formula	case	method	remark	stable charge from the valence band maximum to the conduction band minimum of Si0.75Ge0.25 [e]
Si dangling bond (backed by two O and one Si) with added SH near the interface of SiO2 on Si0.75Ge0.25(110) strained to Si	z = 1.4 Å into amorphous SiO2, with z = 0 at interface 1	r2SCAN meta-GGA	one site in one model; shallow levels aren't counted; a lower structure may be missing; its depth differs with its charge	0.00